{"compound": "InGaZnO4 quenched into the amorphous state at 270 K ps⁻¹", "system": "O atom (bonded to 2 In, 1 Ga and 1 Zn; 2.45 Å from the defect) at an O vacancy holding one H (charge -1; as H on metal; the missing O was bonded to 1 In and 2 Ga; nearest metals Ga at 1.7 Å, Ga at 1.8 Å, In at 2.5 Å, Ga at 3.4 Å and Zn at 3.4 Å)", "method": "HSE06 on r2SCAN geometries", "remark": "such values missed their lab check; a learned potential made the glass; metals trap two of the electrons, and in HSE06 such forms are almost never as stable as charge +1; includes a lasting rearrangement of the glass", "quadrupole coupling C_Q of ¹⁷O [MHz]": 2.54}